Calculated properties

At the LAK on r²SCAN geometries level, an In atom (bonded to 6 O; 3.88 Å from the defect) at an O vacancy holding two H (charge +2; as one H on metal and a hydroxyl; the missing O was bonded to 2 In and 2 Zn; nearest metals In at 2.1 Å, In at 2.2 Å, Zn at 2.6 Å, Zn at 3.1 Å and Zn at 3.2 Å) in amorphous In-Ga-Zn oxide (In:Ga:Zn = 2:1:3) (remark: such values missed their lab check, which had only other elements; a learned potential made the glass) shows a QCC C_Q for In-115 of 166 MHz. At the hybrid DFT (HSE06) level, the Te–Se complex (Te$_{Si}$–Se$_{Si}$) in elemental silicon (in its lowest form at each charge) shows a CTL (+1/0) referenced to the valence band edge, cell volume changed hydrostatically by -1.5% of 1.023 eV, a CTL (+1/0) referenced to the valence band edge, cell volume changed hydrostatically by +1.5% of 1.060 eV, an ε(+1/0) − E$_{VBM}$ at -2% (001) biaxial strain, lowest-energy orientation of 0.867 eV, an ε(+1/0) − E$_{VBM}$ for the lowest-energy orientation under [110] uniaxial stress at -1% strain of 0.966 eV and an ε(+1/0) − E$_{VBM}$ for the lowest-energy orientation under [110] uniaxial stress at +1% strain of 1.023 eV.